Computed values

Compound  Space group  System  Method  Remark  Result
Hf₃S₂SeTe₃  R3  -  HSE  doubtful  computed minimum vertical band gap 1.243 eV
In₄AlAs₃Sb₂  R3m  -  GGA-PBEsol  without LO-TO splitting  highest Γ-point phonon frequency 306 cm^-1
ZnAg5  P4/mmm  -  mBEEF  -  N(E) within ~0.2 eV of EF 0.267 states/eV per atom
AuNi₂Zn  I4̄m2  with the lattice vectors of AuCu₂Zn  HISS  -  magnetization M 0.44 Bohr magnetons per atom
GaAsSiS  P3m1  -  HSE06+D3(BJ)  -  computed bandgap energy 1.37 eV
cubic BaF2  Fm-3m  +0.8% biaxial strain in the (110) plane  r²SCAN  -  E(ε) − E(0) 0.476 meV per atom; average in-plane stress (tensile positive) 0.787 GPa
Li₄HF₃  Pm3̄m  +0.75% shear, axes [110] and [001]  GGA-PBEsol  -  static dielectric constant ε0 9.9
tetragonal potassium azide  -  uniaxial [100] strain of -1%  evGW0@PBEsol  -  computed minimum vertical band gap 7.593 eV